Relaxed structures from a DFT study of these cases:
- an S vacancy with added 2 H near the interface of amorphous HfO2 on monolayer MoS2
- an S vacancy near the interface of amorphous HfO2 on monolayer MoS2

They can include metastable forms and reference structures, such as a clean host or a free molecule. Learned potentials proposed many of the starting structures, and made any amorphous part.

A periodic cell (H10Hf46Mo16O96S31, charge +1, net moment 1 μB), relaxed in r2SCAN+rVV10:
199
Lattice="12.6898 0 0 0 10.9897 0 0 0 19.6023" pbc="T T T"
S 4.484 1.284 1.505
S 7.68 1.285 1.5
S 9.263 4.024 1.55
S 10.855 6.774 1.539
S 1.328 1.271 1.552
S 10.862 1.284 1.583
S 2.921 4.032 1.584
S 6.035 4.028 1.554
S 12.447 4.033 1.56
S 1.348 6.787 1.583
S 4.464 6.798 1.622
S 7.646 6.774 1.555
S 6.07 9.505 1.577
S 9.263 9.542 1.579
S 12.459 9.535 1.558
S 2.918 9.555 1.575
Mo 6.094 0.393 3.035
Mo 2.914 0.431 3.103
Mo 9.238 0.385 3.111
Mo 12.445 0.363 3.136
Mo 1.339 3.102 3.13
Mo 4.462 3.062 3.11
Mo 7.646 3.106 3.08
Mo 10.851 3.127 3.121
Mo 6.07 5.854 3.131
Mo 9.247 5.865 3.092
Mo 12.441 5.868 3.116
Mo 1.342 8.623 3.132
Mo 7.658 8.603 3.115
Mo 10.865 8.606 3.096
Mo 2.913 5.851 3.163
Mo 4.488 8.639 3.155
H 4.373 1.334 4.071
S 9.232 4.036 4.649
S 10.828 6.772 4.645
S 9.26 9.509 4.63
S 1.346 1.287 4.687
S 7.607 1.3 4.652
S 10.819 1.292 4.675
S 2.933 3.977 4.707
S 6.056 3.976 4.651
S 12.437 4.046 4.673
S 1.328 6.783 4.7
S 4.508 6.787 4.704
S 7.67 6.775 4.668
S 12.44 9.51 4.667
S 2.926 9.6 4.686
S 6.077 9.597 4.67
H 8.996 10.133 6.702
H 11.224 7.457 7.031
O 2.461 2.049 7.221
H 9.005 3.425 7.161
O 12.047 2.599 7.343
O 11.89 10.689 7.288
H 6.271 5.457 7.437
O 12.114 7.538 7.395
O 9.134 10.815 7.371
Hf 10.71 1.217 7.558
O 1.572 4.788 7.61
O 6.671 6.337 7.561
O 3.612 6.664 7.613
O 5.311 3.916 7.781
O 4.289 9.821 7.835
O 8.93 2.84 7.936
O 1.888 9.801 7.985
Hf 3.078 0.54 8.325
O 5.151 1.121 8.254
Hf 1.026 2.877 8.339
Hf 3.578 4.773 8.256
O 11.017 5.004 8.366
Hf 12.642 9.315 8.429
O 7.543 9.008 8.488
Hf 0.093 5.85 8.575
Hf 6.568 2.623 8.652
Hf 3.24 8.245 8.655
Hf 5.96 10.245 8.855
O 1.284 7.534 9.082
O 7.481 0.709 9.261
O 1.02 1.141 9.305
Hf 7.182 7.077 9.264
O 9.096 6.458 9.426
O 10.685 8.875 9.426
Hf 9.082 10.09 9.418
O 10.454 0.743 9.46
O 2.979 3.231 9.564
O 7.452 4.436 9.56
Hf 9.586 4.427 9.616
O 5.273 8.11 9.592
O 0.622 4.29 9.94
O 3.652 5.616 10.135
O 3.144 0.211 10.331
O 12.162 6.573 10.449
O 0.426 9.725 10.383
O 5.931 2.574 10.522
O 11.119 3.223 10.582
O 3.041 8.324 10.799
O 5.769 10.61 10.79
Hf 10.19 7.382 10.946
O 8.422 8.571 10.862
O 8.547 2.694 11.025
O 6.488 6.261 11.099
Hf 1.141 0.547 11.197
Hf 0.863 7.945 11.194
Hf 10.296 1.605 11.327
Hf 4.602 6.982 11.318
O 8.859 10.966 11.331
Hf 7.086 1.102 11.426
Hf 2.865 4.058 11.4
O 10.231 5.366 11.395
Hf 6.819 4.202 11.546
Hf 12.175 4.712 11.635
Hf 4.013 10.206 11.855
O 1.476 5.532 11.969
O 1.751 2.352 12.085
O 11.62 8.292 12.142
O 12.029 0.799 12.225
O 4.838 4.341 12.242
O 5.237 8.629 12.494
O 2.058 10.3 12.512
Hf 8.246 9.343 12.769
O 6.829 2.482 13.044
O 8.169 4.731 13.038
O 9.261 7.439 13.009
O 4.511 0.635 13.074
O 1.49 7.947 13.06
O 3.744 6.599 13.176
O 7.118 10.925 13.192
O 9.793 1.739 13.314
O 12.291 3.635 13.38
O 9.939 9.88 13.544
O 2.747 4.088 13.662
O 12.184 6.209 13.683
Hf 1.764 6.135 14.005
Hf 1.31 2.649 14.123
Hf 11.05 7.991 14.069
Hf 11.16 0.405 14.152
O 6.014 6.016 14.203
Hf 8.524 3.072 14.269
Hf 5.022 7.812 14.346
Hf 5.88 0.933 14.443
Hf 4.611 4.546 14.401
Hf 8.048 6.334 14.403
O 7.186 8.381 14.433
Hf 1.592 9.516 14.392
O 12.243 9.643 14.58
O 1.722 0.604 14.686
O 3.549 9.154 14.845
O 4.776 2.575 15.105
Hf 11.554 4.831 15.181
O 9.987 6.218 15.153
O 0.925 4.616 15.335
O 12.452 1.813 15.354
O 1.356 7.597 15.407
O 7.524 1.837 15.536
O 10.174 3.316 15.48
O 7.806 4.57 15.521
O 3.414 5.873 15.492
O 5.709 10.359 15.705
O 10.177 0.594 15.845
O 9.917 8.755 15.899
O 2.284 2.678 16.112
O 11.976 6.6 16.443
O 5.238 7.854 16.388
O 7.844 6.978 16.494
O 5.261 4.54 16.586
Hf 7.084 8.941 16.598
Hf 1.288 0.781 16.724
O 1.65 9.742 16.667
Hf 3.87 9.575 16.846
Hf 11.255 2.149 17.041
Hf 4.169 2.588 17.037
Hf 10.145 7.138 17.126
O 11.827 4.148 17.176
O 8.103 10.57 17.193
O 3.361 0.622 17.293
Hf 1.209 4.072 17.299
Hf 7.172 5.101 17.33
Hf 0.806 7.794 17.264
O 12.085 0.177 17.425
Hf 10.287 10.201 17.356
Hf 7.877 1.593 17.471
Hf 3.794 6.078 17.453
O 3.07 7.992 17.84
O 5.795 1.498 17.928
O 1.623 6.002 17.867
O 11.585 8.523 17.947
O 0.564 2.28 18.008
H 5.55 0.562 18.095
O 3.236 4.075 18.055
O 5.613 9.691 18.128
O 9.765 1.401 18.214
O 7.638 3.43 18.177
O 9.152 5.63 18.199
O 8.935 8.534 18.27
O 5.656 6.096 18.519
H 9.55 4.883 18.663
H 5.627 9.424 19.059
H 8.853 8.435 19.225
H 5.82 6.655 19.287

A periodic cell (H10Hf46Mo16O96S31, charge +2), relaxed in r2SCAN+rVV10:
199
Lattice="12.6898 0 0 0 10.9897 0 0 0 19.6023" pbc="T T T"
S 1.391 1.38 1.534
S 4.531 1.414 1.505
S 7.691 1.385 1.517
S 9.313 4.129 1.534
S 12.506 4.134 1.543
S 6.093 4.159 1.523
S 7.698 6.904 1.529
S 10.907 6.88 1.508
S 12.511 9.649 1.523
S 2.966 9.68 1.534
S 9.314 9.668 1.547
S 10.905 1.394 1.563
S 2.984 4.157 1.563
S 1.403 6.898 1.552
S 4.529 6.924 1.584
S 6.136 9.689 1.573
Mo 2.982 0.509 3.087
Mo 6.096 0.528 3.088
Mo 9.286 0.495 3.101
Mo 12.496 0.47 3.112
Mo 1.408 3.212 3.11
Mo 4.552 3.208 3.086
Mo 7.689 3.223 3.066
Mo 10.905 3.233 3.106
Mo 2.974 5.982 3.138
Mo 6.127 5.987 3.105
Mo 9.298 5.982 3.066
Mo 12.497 5.976 3.089
Mo 1.396 8.735 3.102
Mo 7.714 8.735 3.097
Mo 10.918 8.717 3.062
Mo 4.549 8.772 3.117
H 4.561 1.409 4.074
S 1.41 1.386 4.65
S 7.665 1.423 4.65
S 6.12 4.121 4.638
S 9.286 4.152 4.631
S 7.726 6.9 4.645
S 10.883 6.883 4.613
S 9.327 9.616 4.607
S 12.491 9.614 4.638
S 10.874 1.396 4.657
S 3.003 4.104 4.677
S 12.497 4.152 4.654
S 1.38 6.898 4.673
S 4.565 6.925 4.678
S 2.98 9.694 4.663
S 6.124 9.701 4.666
H 9.051 10.118 6.706
H 11.179 7.424 7.088
O 2.458 2.009 7.18
H 9.043 3.411 7.158
O 12.065 2.575 7.298
O 11.87 10.655 7.259
H 6.29 5.429 7.42
O 12.096 7.506 7.378
O 9.127 10.826 7.355
O 6.695 6.31 7.522
Hf 10.722 1.204 7.575
O 1.577 4.762 7.577
O 3.617 6.64 7.563
O 5.317 3.888 7.741
O 4.288 9.793 7.807
O 8.957 2.808 7.917
O 1.884 9.771 7.947
O 5.151 1.092 8.226
Hf 3.584 4.751 8.221
Hf 3.077 0.509 8.303
Hf 1.036 2.85 8.314
O 11.019 4.971 8.348
Hf 12.638 9.286 8.407
O 7.548 8.989 8.461
Hf 6.565 2.593 8.635
Hf 0.096 5.819 8.556
Hf 3.24 8.213 8.624
Hf 5.96 10.219 8.835
O 1.284 7.506 9.049
O 7.482 0.687 9.245
Hf 7.186 7.057 9.236
O 1.01 1.112 9.278
O 9.095 6.428 9.407
O 10.68 8.848 9.4
Hf 9.081 10.07 9.408
O 10.472 0.71 9.465
O 2.982 3.197 9.52
O 7.456 4.396 9.533
Hf 9.588 4.398 9.603
O 5.272 8.079 9.558
O 0.633 4.26 9.919
O 3.641 5.59 10.095
O 3.134 0.182 10.306
O 12.161 6.546 10.425
O 0.421 9.693 10.358
O 5.926 2.547 10.5
O 11.123 3.192 10.567
O 3.038 8.293 10.768
O 8.419 8.546 10.837
O 5.764 10.586 10.767
Hf 10.188 7.355 10.926
O 8.549 2.668 11.019
O 6.485 6.231 11.063
Hf 1.127 0.514 11.175
Hf 0.866 7.913 11.171
Hf 10.297 1.58 11.33
Hf 4.597 6.948 11.286
O 8.859 10.941 11.318
Hf 7.082 1.076 11.411
Hf 2.846 4.026 11.359
O 10.232 5.338 11.377
Hf 6.816 4.176 11.521
Hf 12.174 4.685 11.618
Hf 4.007 10.179 11.83
O 1.474 5.511 11.939
O 1.737 2.324 12.054
O 11.62 8.262 12.126
O 12.026 0.762 12.229
O 4.827 4.322 12.203
O 5.23 8.598 12.455
O 2.051 10.273 12.49
Hf 8.245 9.314 12.748
O 6.819 2.459 13.025
O 8.162 4.707 13.019
O 9.259 7.41 12.985
O 1.489 7.918 13.038
O 4.506 0.6 13.056
O 3.741 6.566 13.152
O 7.112 10.895 13.174
O 9.787 1.704 13.313
O 12.282 3.6 13.36
O 9.935 9.843 13.54
O 2.737 4.053 13.624
O 12.181 6.172 13.65
Hf 1.762 6.101 13.978
Hf 11.051 7.959 14.046
Hf 1.302 2.613 14.097
Hf 11.148 0.369 14.157
Hf 8.52 3.049 14.248
O 6.008 5.979 14.185
Hf 5.025 7.781 14.305
Hf 5.875 0.908 14.422
Hf 4.603 4.511 14.353
Hf 8.041 6.306 14.381
O 7.18 8.35 14.394
Hf 1.596 9.485 14.373
O 12.241 9.604 14.58
O 1.724 0.572 14.675
O 3.562 9.139 14.824
O 4.772 2.556 15.075
O 9.979 6.194 15.128
Hf 11.548 4.802 15.154
O 12.447 1.773 15.338
O 0.919 4.577 15.309
O 1.377 7.564 15.381
O 7.527 1.803 15.508
O 10.168 3.288 15.468
O 7.799 4.542 15.512
O 3.407 5.814 15.469
O 5.726 10.367 15.73
O 10.154 0.56 15.857
O 9.863 8.746 15.912
O 2.285 2.64 16.097
O 5.246 7.843 16.33
O 11.971 6.592 16.387
O 7.837 6.948 16.479
O 5.253 4.492 16.6
Hf 7.112 8.919 16.573
Hf 1.301 0.743 16.71
O 1.669 9.71 16.651
Hf 3.894 9.519 16.825
Hf 11.263 2.122 17.027
Hf 4.166 2.582 17.007
Hf 10.141 7.108 17.1
O 11.822 4.128 17.157
Hf 0.809 7.763 17.233
O 3.398 0.577 17.291
Hf 1.199 4.042 17.276
Hf 7.155 5.082 17.314
O 8.071 10.552 17.296
O 12.089 0.143 17.415
Hf 7.907 1.588 17.438
Hf 3.782 6.027 17.425
Hf 10.289 10.169 17.373
O 3.064 7.938 17.799
O 5.807 1.507 17.913
O 1.598 5.965 17.856
O 11.593 8.492 17.924
H 5.471 0.6 17.961
O 0.563 2.251 17.994
O 3.222 4.045 18.052
O 9.779 1.409 18.22
O 7.614 3.409 18.18
O 9.152 5.602 18.18
O 5.679 9.329 18.168
O 8.96 8.487 18.282
O 5.647 6.164 18.489
H 9.56 4.836 18.599
H 5.801 7.066 18.805
H 5.958 9.831 18.943
H 8.823 8.295 19.214

A periodic cell (H10Hf46Mo16O96S31, charge +2), relaxed in r2SCAN+rVV10:
199
Lattice="12.6898 0 0 0 10.9897 0 0 0 19.6023" pbc="T T T"
S 1.335 1.344 1.548
S 7.64 1.347 1.532
S 4.475 1.374 1.519
S 6.039 4.119 1.534
S 9.26 4.096 1.546
S 10.854 6.848 1.522
S 7.648 6.872 1.538
S 2.91 9.645 1.543
S 12.454 9.615 1.537
S 10.852 1.36 1.578
S 2.929 4.118 1.572
S 12.451 4.1 1.554
S 1.348 6.864 1.561
S 4.474 6.888 1.588
S 9.259 9.633 1.564
S 6.081 9.65 1.568
Mo 12.443 0.436 3.126
Mo 2.927 0.471 3.099
Mo 6.041 0.484 3.097
Mo 9.233 0.46 3.116
Mo 1.354 3.176 3.122
Mo 4.495 3.171 3.097
Mo 7.637 3.188 3.078
Mo 10.851 3.2 3.118
Mo 2.92 5.946 3.144
Mo 9.245 5.948 3.078
Mo 12.443 5.943 3.1
Mo 6.073 5.952 3.11
Mo 1.342 8.699 3.112
Mo 4.498 8.738 3.121
Mo 7.654 8.702 3.107
Mo 10.864 8.683 3.078
H 4.504 1.368 4.085
S 6.066 4.087 4.645
S 9.232 4.119 4.642
S 10.83 6.848 4.627
S 9.268 9.581 4.621
S 1.358 1.351 4.665
S 7.609 1.386 4.66
S 10.823 1.365 4.67
S 2.949 4.071 4.686
S 12.445 4.12 4.665
S 1.33 6.862 4.682
S 4.513 6.89 4.681
S 7.669 6.865 4.652
S 12.438 9.579 4.651
S 2.929 9.656 4.672
S 6.067 9.663 4.676
H 9.057 10.123 6.71
H 11.185 7.439 7.085
O 2.465 2.025 7.184
H 9.043 3.419 7.16
O 12.067 2.584 7.3
O 11.879 10.67 7.261
H 6.289 5.44 7.429
O 12.101 7.522 7.376
O 9.136 10.83 7.36
O 6.697 6.319 7.53
Hf 10.725 1.214 7.577
O 1.584 4.775 7.582
O 3.623 6.65 7.582
O 5.32 3.9 7.752
O 4.295 9.809 7.808
O 8.959 2.817 7.92
O 1.891 9.789 7.949
O 5.159 1.105 8.23
Hf 3.589 4.76 8.239
Hf 3.084 0.526 8.306
Hf 1.037 2.863 8.317
O 11.022 4.988 8.345
Hf 12.644 9.3 8.408
O 7.556 8.997 8.466
Hf 6.574 2.606 8.638
Hf 0.1 5.833 8.558
Hf 3.244 8.232 8.626
Hf 5.968 10.229 8.835
O 1.288 7.524 9.051
O 7.49 0.697 9.248
Hf 7.195 7.065 9.242
O 1.017 1.127 9.283
O 9.104 6.44 9.412
O 10.689 8.857 9.404
Hf 9.091 10.077 9.412
O 10.479 0.719 9.468
O 2.983 3.208 9.535
O 7.465 4.409 9.538
Hf 9.598 4.41 9.604
O 5.281 8.095 9.562
O 0.621 4.274 9.907
O 3.664 5.59 10.116
O 3.141 0.194 10.309
O 12.175 6.558 10.434
O 0.427 9.71 10.359
O 5.937 2.558 10.504
O 11.129 3.2 10.569
O 3.046 8.308 10.767
O 8.429 8.554 10.843
O 5.77 10.597 10.767
Hf 10.199 7.363 10.931
O 8.557 2.678 11.022
O 6.493 6.241 11.071
Hf 1.137 0.529 11.178
Hf 0.872 7.935 11.173
Hf 10.306 1.588 11.332
Hf 4.609 6.971 11.287
O 8.87 10.949 11.321
Hf 7.094 1.084 11.408
Hf 2.884 4.028 11.384
O 10.244 5.348 11.379
Hf 6.83 4.185 11.528
Hf 12.188 4.693 11.617
Hf 4.015 10.192 11.833
O 1.492 5.495 11.948
O 1.752 2.333 12.062
O 11.628 8.279 12.128
O 12.035 0.775 12.235
O 4.851 4.31 12.229
O 5.234 8.612 12.469
O 2.057 10.277 12.489
Hf 8.254 9.321 12.753
O 6.836 2.464 13.029
O 8.177 4.715 13.029
O 9.27 7.418 12.992
O 1.504 7.923 13.037
O 4.504 0.622 13.052
O 3.755 6.57 13.148
O 7.115 10.899 13.167
O 9.795 1.712 13.317
O 12.291 3.611 13.364
O 9.942 9.853 13.546
O 2.76 4.055 13.645
O 12.194 6.186 13.651
Hf 1.78 6.107 13.978
Hf 11.065 7.971 14.05
Hf 1.31 2.621 14.1
Hf 11.157 0.378 14.16
O 6.024 5.987 14.194
Hf 8.532 3.06 14.251
Hf 5.028 7.783 14.316
Hf 5.883 0.92 14.409
Hf 4.625 4.516 14.378
Hf 8.055 6.318 14.392
O 7.188 8.361 14.404
Hf 1.614 9.491 14.378
O 12.255 9.617 14.579
O 1.73 0.579 14.672
O 3.582 9.156 14.837
O 4.787 2.555 15.097
O 9.995 6.206 15.136
Hf 11.563 4.815 15.152
O 12.451 1.776 15.338
O 0.933 4.595 15.311
O 1.393 7.572 15.381
O 7.528 1.815 15.514
O 10.181 3.298 15.469
O 7.818 4.55 15.523
O 3.435 5.843 15.471
O 5.744 10.407 15.738
O 10.153 0.57 15.861
O 9.894 8.753 15.913
O 2.276 2.648 16.088
O 5.271 7.859 16.344
O 11.995 6.598 16.395
O 7.852 6.958 16.488
O 5.276 4.512 16.609
Hf 7.11 8.926 16.585
Hf 1.299 0.749 16.706
O 1.673 9.72 16.655
Hf 3.928 9.556 16.842
Hf 11.271 2.138 17.026
Hf 4.155 2.549 17.014
Hf 10.167 7.115 17.107
O 11.836 4.14 17.157
Hf 0.838 7.774 17.235
O 3.389 0.595 17.281
Hf 1.211 4.051 17.275
Hf 7.179 5.09 17.324
O 8.079 10.561 17.313
O 12.091 0.156 17.421
Hf 7.927 1.579 17.427
Hf 3.805 6.037 17.432
Hf 10.307 10.17 17.37
O 3.09 7.954 17.794
O 1.632 5.971 17.858
O 11.618 8.501 17.927
O 0.571 2.261 17.993
O 3.239 4.032 18.045
O 5.815 1.659 18.085
O 9.781 1.442 18.217
O 7.657 3.423 18.211
O 9.177 5.614 18.188
O 5.686 9.391 18.169
O 8.988 8.498 18.279
O 5.669 6.163 18.504
H 9.58 4.842 18.602
H 5.929 10.201 18.637
H 6.032 2.338 18.751
H 5.829 7.038 18.885
H 8.846 8.342 19.218

A periodic cell (H10Hf46Mo16O96S31, net moment 2 μB), relaxed in r2SCAN+rVV10:
199
Lattice="12.6898 0 0 0 10.9897 0 0 0 19.6023" pbc="T T T"
S 1.337 1.43 1.528
S 4.524 1.405 1.535
S 7.723 1.424 1.488
S 10.895 1.422 1.545
S 9.316 4.149 1.534
S 6.114 4.153 1.529
S 1.388 6.891 1.548
S 7.693 6.897 1.524
S 10.897 6.887 1.507
S 2.958 9.637 1.498
S 6.123 9.643 1.523
S 9.303 9.671 1.53
S 12.497 9.655 1.507
S 2.945 4.146 1.587
S 12.483 4.154 1.55
S 4.516 6.918 1.584
Mo 2.907 0.473 3.048
Mo 6.156 0.494 3.042
Mo 10.906 8.726 3.049
Mo 9.29 0.508 3.075
Mo 12.465 0.481 3.094
Mo 1.357 3.243 3.13
Mo 4.559 3.212 3.126
Mo 10.892 3.25 3.111
Mo 7.711 3.251 3.068
Mo 2.961 5.985 3.135
Mo 6.12 5.985 3.1
Mo 9.294 5.992 3.07
Mo 12.479 5.989 3.095
Mo 1.385 8.735 3.082
Mo 7.698 8.735 3.076
Mo 4.542 8.77 3.111
H 3.687 1.847 4.021
H 5.24 1.752 4.087
S 1.349 1.376 4.649
S 7.693 1.418 4.632
S 9.286 4.171 4.642
S 7.713 6.913 4.638
S 10.869 6.908 4.614
S 9.309 9.629 4.583
S 12.48 9.622 4.616
S 10.858 1.401 4.653
S 2.983 4.143 4.707
S 6.138 4.146 4.666
S 12.468 4.177 4.671
S 1.372 6.914 4.669
S 4.557 6.925 4.669
S 2.967 9.696 4.655
S 6.12 9.707 4.656
H 9.023 10.131 6.687
H 11.231 7.452 7.014
O 2.485 2.048 7.22
H 9.018 3.423 7.159
O 12.062 2.592 7.334
O 11.891 10.68 7.271
H 6.288 5.444 7.429
O 12.121 7.53 7.381
O 9.142 10.812 7.359
Hf 10.72 1.213 7.555
O 1.583 4.78 7.609
O 6.698 6.319 7.551
O 3.632 6.641 7.622
O 5.321 3.894 7.787
O 4.299 9.808 7.821
O 8.944 2.827 7.924
O 1.896 9.793 7.965
O 5.163 1.105 8.249
Hf 3.091 0.53 8.318
Hf 1.038 2.868 8.34
Hf 3.588 4.748 8.265
O 11.008 5.001 8.347
Hf 12.65 9.305 8.412
O 7.558 8.991 8.479
Hf 0.094 5.834 8.57
Hf 3.247 8.235 8.639
Hf 6.583 2.606 8.657
Hf 5.972 10.226 8.846
O 1.289 7.525 9.062
O 7.491 0.691 9.25
O 1.031 1.125 9.296
Hf 7.194 7.057 9.263
O 9.106 6.447 9.426
O 10.697 8.863 9.414
Hf 9.092 10.076 9.41
O 10.465 0.73 9.45
O 2.972 3.214 9.575
O 7.465 4.421 9.559
Hf 9.599 4.415 9.614
O 5.288 8.099 9.577
O 0.585 4.271 9.906
O 3.692 5.573 10.15
O 3.159 0.194 10.321
O 12.183 6.56 10.447
O 0.435 9.717 10.364
O 5.939 2.555 10.521
O 11.116 3.206 10.582
O 3.05 8.306 10.771
O 5.782 10.589 10.78
Hf 10.206 7.368 10.945
O 8.434 8.555 10.853
O 8.551 2.669 11.013
O 6.494 6.242 11.098
Hf 1.157 0.536 11.193
Hf 0.871 7.946 11.181
Hf 10.304 1.585 11.327
Hf 4.611 6.981 11.306
O 8.869 10.948 11.319
Hf 7.096 1.081 11.429
Hf 2.927 4.015 11.436
O 10.249 5.353 11.385
Hf 6.838 4.179 11.556
Hf 12.194 4.69 11.638
Hf 4.029 10.203 11.859
O 1.506 5.459 11.963
O 1.783 2.32 12.089
O 11.636 8.28 12.132
O 12.043 0.776 12.206
O 4.873 4.283 12.273
O 5.236 8.62 12.487
O 2.067 10.264 12.493
Hf 8.259 9.318 12.766
O 6.853 2.456 13.041
O 8.192 4.7 13.034
O 9.28 7.413 12.993
O 1.506 7.906 13.04
O 4.536 0.641 13.052
O 3.756 6.575 13.151
O 7.134 10.901 13.185
O 9.807 1.714 13.307
O 12.309 3.598 13.37
O 9.956 9.852 13.527
O 2.782 4.046 13.678
O 12.196 6.172 13.651
Hf 1.79 6.094 13.993
Hf 11.183 0.376 14.146
Hf 1.327 2.615 14.141
Hf 11.062 7.961 14.065
O 6.025 5.979 14.197
Hf 8.538 3.041 14.286
Hf 5.035 7.778 14.339
Hf 4.641 4.493 14.443
Hf 8.06 6.309 14.395
O 7.194 8.342 14.399
Hf 1.607 9.475 14.387
Hf 5.899 0.911 14.452
O 12.257 9.607 14.56
O 1.713 0.562 14.67
O 3.562 9.123 14.839
O 4.792 2.53 15.134
O 10.002 6.192 15.136
Hf 11.572 4.803 15.173
O 0.941 4.585 15.324
O 12.45 1.782 15.351
O 1.376 7.555 15.384
O 7.528 1.814 15.541
O 10.191 3.294 15.466
O 7.818 4.553 15.515
O 3.437 5.841 15.481
O 5.715 10.321 15.664
O 10.187 0.559 15.819
O 9.925 8.738 15.883
O 2.27 2.618 16.109
O 11.994 6.583 16.403
O 5.252 7.823 16.369
O 7.858 6.955 16.478
O 5.295 4.529 16.605
Hf 7.092 8.921 16.591
O 1.646 9.699 16.648
Hf 1.285 0.743 16.718
Hf 3.902 9.537 16.849
Hf 11.23 2.115 17.041
Hf 4.239 2.486 17.099
Hf 10.175 7.137 17.11
O 11.838 4.117 17.163
Hf 0.829 7.756 17.248
O 8.084 10.556 17.171
O 3.348 0.554 17.299
Hf 1.232 4.011 17.292
Hf 7.206 5.097 17.331
O 12.079 0.147 17.414
Hf 3.811 6.015 17.45
Hf 10.265 10.209 17.362
Hf 7.754 1.581 17.51
O 3.072 7.94 17.805
O 5.807 1.593 17.919
O 1.629 5.951 17.852
O 11.608 8.489 17.939
O 0.55 2.24 18.014
O 3.254 4.025 18.055
O 5.656 9.474 18.139
O 9.754 1.303 18.2
O 7.833 3.464 18.15
O 9.178 5.684 18.231
O 8.951 8.531 18.254
O 5.678 6.124 18.519
H 5.847 10.35 18.51
H 9.555 4.892 18.634
H 5.84 6.931 19.022
H 8.827 8.36 19.193
